According to TM, a Sn atom occupying a Pd lattice site (SnPd) in Pd2Ta [Immm] (sublattice concentration 1/18) (remark: doubtful: it includes the strain energy of another functional's geometry) has a substitution energy of 0.2 eV.
At the rev-vdW-DF2 level, Mo substituting for V in Zr2VCN2 [P3m1] (1 in 4) (remark: doubtful: it includes the strain energy of another functional's geometry) shows a substitution energy of 1.0 eV.
According to HSE06, a Hf atom occupying an In lattice site (HfIn) (site 3 of 7) in AlIn7P2Sb6 [Pm] (sublattice concentration 1/14) (remark: doubtful: it includes the strain energy of another functional's geometry) has a substitution energy of 0.8 eV.
According to BEEF-vdW, a W atom occupying a Sn lattice site (WSn) in fluorite-type PtSn2 (sublattice concentration 1/16) (remark: doubtful) has a substitution energy of 2.3 eV.
At the PBEsol level, a Pt atom occupying a Co lattice site (PtCo) in CoSi2Ta2 [C2/m] (sublattice concentration 1/6) shows a substitution energy of 0.4 eV.
According to optB88-vdW, a Mg atom occupying a Zn lattice site (MgZn) in BiCoLa2Zn [P4/mmm] (sublattice concentration 1/6) (remark: doubtful: it includes the strain energy of another functional's geometry) has a substitution energy of 0.3 eV.
At the HSE06 level, a Co atom occupying an As lattice site (CoAs) in enargite AsCu3S4 (sublattice concentration 1/4) shows a substitution energy of 1.0 eV.
At the AM05 level, Au substituting for Ge in α-GeTe [R3m] (1 in 16) (remark: doubtful: it includes the strain energy of another functional's geometry) shows a substitution energy of 1.0 eV.
According to N12, P substituting for Se (site 6 of 6) in WMo3Se6Te2 [Cm] (1 in 12) (remark: doubtful: it includes the strain energy of another functional's geometry) has a substitution energy of 1.1 eV.
At the r2SCAN level, an Y atom occupying a La lattice site (YLa) in La2Pd4Sb3Sc [C222] (sublattice concentration 1/6) shows a substitution energy of 0.5 eV.
At the vdW-DF2 level, a Zn atom occupying a Nb lattice site (ZnNb) (12-fold site) in Nb5Te4 [I4/m] (sublattice concentration 1/25) (remark: doubtful: it includes the strain energy of another functional's geometry) shows a substitution energy of -3.1 eV.
At the PET-OMat-S (machine-learned potential) level, Bi incorporated on the Ir sublattice in α-Li₂IrO₃ [C2/m] (1 in 6) shows a substitution energy of -0.6 eV.
At the r2SCAN+D3(BJ)-ATM level, a Si atom occupying a N lattice site (SiN) (next to 1 Mg and 3 Sc) in MgN8Sc6Sn [P-42m] (sublattice concentration 1/16) (remark: doubtful: it includes the strain energy of another functional's geometry) shows a substitution energy of 6.0 eV.
According to r2SCAN, Ru substituting for Fe (14-fold site) in ZrFe3Ge2 [P63/mmc] (1 in 18) has a substitution energy of 0.5 eV.
According to PBEsol, a Cl atom occupying a B lattice site (ClB) in BY [R-3m] (sublattice concentration 1/14) (remark: doubtful: this method may have relaxed the cell to another structure than the given one) has a substitution energy of 1.1 eV.
According to PBEsol, a Zr atom occupying a Sc lattice site (ZrSc) (site 2 of 3) in RhRu4Sc5 [P4/mmm] (sublattice concentration 1/20) has a substitution energy of -0.6 eV.
At the PBEsol level, a Hf atom occupying a Nb lattice site (HfNb) (site 2 of 2) in C5Nb2Ti2W [R3m] (sublattice concentration 1/8) shows a substitution energy of -0.6 eV.
At the r2SCAN level, a S atom occupying a C lattice site (SC) in rhombohedral CNi3 (sublattice concentration 1/8) shows a substitution energy of 0.2 eV.
At the r2SCAN+SOC level, a Hg atom occupying an Al lattice site (HgAl) (site 1 of 2) in ordered In0.25Al0.75P [P-4m2] (sublattice concentration 1/12) shows a substitution energy of 2.5 eV.
At the HSE06 level, a Ti atom occupying a Sc lattice site (TiSc) in Mg2Pd3Sc3 [P63/mcm] (sublattice concentration 1/12) shows a substitution energy of 1.0 eV.
At the SevenNet-0 (machine-learned potential) level, a Co atom occupying a Ge lattice site (CoGe) in alpha-GeSe [Pnma] (sublattice concentration 1/16) (remark: doubtful: it includes the strain energy of another functional's geometry) shows a substitution energy of 1.6 eV.
According to HSE06, a S atom occupying a Se lattice site (SSe) (site 2 of 3) in Cd3Se2Te [Fdd2] (sublattice concentration 1/8) (remark: doubtful: it includes the strain energy of another functional's geometry) has a substitution energy of 0.1 eV.
At the PBEsol level, a Sn atom occupying a Sb lattice site (SnSb) (next to 4 Ga) in AlGa2Sb3 [P31m] (sublattice concentration 1/18) (remark: doubtful) shows a substitution energy of 0.5 eV.
According to SG4, an As atom occupying a P lattice site (AsP) in Fe2P4Sr [I4/mmm] (sublattice concentration 1/16) (remark: doubtful: it includes the strain energy of another functional's geometry) has a substitution energy of 0.8 eV.